1. monoclinic Sr3Ag2In4 in C2/m, No. 12: DFT (r2SCAN) intraband plasma frequency 3.26 eV, √⟨v_F²⟩ 5.10 ×10⁵ m/s, resistivity–mean free path product (ρλ) 25.8 ×10⁻¹⁶ Ω m², ħω_p,min 2.39 eV, maximum plasma energy ħω_p 3.97 eV, electrical resistivity times electron mean free path (ρ·λ) for transport along the best axis 17.2 ×10⁻¹⁶ Ω m²